Calculated properties

Q: What does RPBE on r2SCAN geometries give for Nb dissolved in TiSi₂ in Cmcm (rich limits set by the pure elements or spontaneous vacancies, ignoring other compounds) (remark: not checked against measurements)?
A: The equilibrium interstitial diffusion activation energy Q in the Ti-rich limit, measured from its lowest-energy site is 5.75 eV and the equilibrium interstitial diffusion activation energy Q in the Si-rich limit, measured from its lowest-energy site is 7.13 eV.

Task: estimate the r2SCAN+rVV10 result for the reaction InCH3(g) + H* → InH(CH3)* (insertion in a surface bond) at a surface N atom on H-covered GaN(000-1) (H on three top atoms in four, 1.05 nm² cell) (remark: not checked against measurements).
Answer: ΔE‡ (from the adsorbed state) 1.53 eV, relative energy of the transition state (zero = separated reactants) 0.25 eV and reverse barrier height E_b,rev 1.24 eV

Q: What does HSE06 at r2SCAN's lattice give for the S_{C}-Si_{C} associate in 4H-SiC in P6₃mc (4H polytype, charge 0, C1 symmetry, local vibrational mode: the 2nd highest of 3, in a phonon gap) (remark: its lab check passed, but had no case like this)?
A: The harmonic frequency is 675 cm-1.

Task: estimate the harmonic transition-state theory on RPBE//rev-vdW-DF2 result for CHC(O)CO* → CHCO* + CO* on Ir(100).
Answer: log10 of the forward rate coefficient in s⁻¹ at 200 °C 12.6, log10 of the forward rate coefficient in s⁻¹ at 300 °C 12.7, log10 of the forward rate coefficient in s⁻¹ at 400 °C 12.8 and common logarithm of the rate constant of the back reaction in s⁻¹ per site, at 300 °C and unit coverages -3.2